When HfAu3 (Pmmn) (with the a axis shorter than b) is calculated with r2SCAN + Boltzmann transport (remark: this method missed its lab check), the λa at 295 K, electron mean free path from (ρλ)_a/ρph,a is 7.47 nm, the electron mean free path in the b direction at 295 K, as the ρλ product over the electron-phonon resistivity is 6.53 nm, the EMFP at 295 K, ∥ c (ρλ product / phonon-limited resistivity) is 6.45 nm, the λe along a (current-weighted, T = 295 K) is 7.92 nm, the electron mean free path along [010], weighted by contribution to the current, at 295 K is 7.31 nm and the λe along c (current-weighted, T = 295 K) is 6.88 nm.
When Ca2Pt2Cd (No. 71) is calculated with r2SCAN with spin–orbit coupling + Boltzmann transport (remark: the same calculation in r2SCAN missed its lab check), the λa at 295 K, electron mean free path from (ρλ)_a/ρph,a is 12.9 nm, the electron mean free path in the b direction at 295 K, as the ρλ product over the electron-phonon resistivity is 11.8 nm, the EMFP at 295 K, ∥ c (ρλ product / phonon-limited resistivity) is 15.4 nm, the λe along a (current-weighted, T = 295 K) is 13.9 nm, the electron mean free path along [010], weighted by contribution to the current, at 295 K is 12.9 nm and the λe along c (current-weighted, T = 295 K) is 16.7 nm.
When LuCu2 (No. 74) is calculated with PBEsol + Boltzmann transport (remark: the same calculation in r2SCAN missed its lab check), the λa at 295 K, electron mean free path from (ρλ)_a/ρph,a is 6.94 nm, the electron mean free path in the b direction at 295 K, as the ρλ product over the electron-phonon resistivity is 7.81 nm, the EMFP at 295 K, ∥ c (ρλ product / phonon-limited resistivity) is 6.29 nm, the λe along a (current-weighted, T = 295 K) is 8.02 nm, the electron mean free path along [010], weighted by contribution to the current, at 295 K is 9.16 nm and the λe along c (current-weighted, T = 295 K) is 7.08 nm.
We ran r2SCAN + Boltzmann transport on Ni2AuSn4 (R-3m) (remark: this method missed its lab check) and found that its λa at 295 K, electron mean free path from (ρλ)_a/ρph,a is 13.4 nm, its EMFP at 295 K, ∥ c (ρλ product / phonon-limited resistivity) is 12.5 nm, its λe along a (current-weighted, T = 295 K) is 14.5 nm and its λe along c (current-weighted, T = 295 K) is 14.3 nm.